r²SCAN+rVV10 run on non-crystalline Si₀.₃₆Sb₀.₁Se₀.₄S₀.₁₄ (remark: a learned potential made the glass) finished: mass per unit volume = 3.319 g/cm³, E = 23.0 GPa, average coordination number Z = 2.83, average bond distance = 2.340 angstrom, formation energy = -0.322 eV per atom
r²SCAN+rVV10 run on amorphous Si93Zr7 oxynitride with 65% N (remark: a learned potential made the glass) finished: mass per unit volume = 3.122 g/cm³, E = 190 GPa, mean cation coordination number = 4.13, average bond distance = 1.756 angstrom, formation energy = -1.69 eV per atom
r²SCAN with HSE06's shift run on amorphous Al46K25Si16Sr13 oxide (remark: a learned potential made the glass) finished: theoretical Tauc-plot optical bandgap = 5.25 eV, n at 633 nm = 1.586
r²SCAN with HSE06's shift run on non-crystalline Hf₀.₇₄Ti₀.₂₆O₂ (remark: a learned potential made the glass) finished: theoretical Tauc-plot optical bandgap = 4.23 eV, n at 633 nm = 2.184